Simulation summary

1. TbPO$_{4}$ (100) (I4$_{1}$/amd)/ThO$_{2}$ (111) (Fm-3m): r2SCAN+rVV10 with HSE06 band edges (remark: 4f levels left out) valence-band offset (TbPO$_{4}$ minus ThO$_{2}$) -0.599 eV, conduction-band offset (TbPO$_{4}$ minus ThO$_{2}$) 1.28 eV